With a mean-field microkinetic model on optB88-vdW//rev-vdW-DF2 (worse than guessing on published processes), we obtain for thermal ALD of TiSi₂ on Si-terminated C49-TiSi₂(021) (axes a < c < b) using Ti(CH₃CH(CH₃)O)4 and Si₃H₈ dosed in that order (doses: 10 Pa for 2 s then 100 Pa for 10 s, with 5 s purges) (remark: this model missed its lab check; growth from the precursor alone may be false; the model has no sink for the precursor's carbon, so any that stays limits growth; no growth of TiSi2, with solid SiC favoured; that may be false, as this functional puts deposition too far uphill) a net areal density of Si atoms added per cycle at 100 °C of 0.00 atoms/nm², a net areal density of Ti atoms added per cycle at 100 °C of 0.00 atoms/nm², a net areal density of Si atoms added per cycle at 200 °C of 0.00 atoms/nm², a net areal density of Ti atoms added per cycle at 200 °C of 0.00 atoms/nm², a net areal density of Si atoms added per cycle at 300 °C of 0.00 atoms/nm² and a net areal density of Ti atoms added per cycle at 300 °C of 0.00 atoms/nm².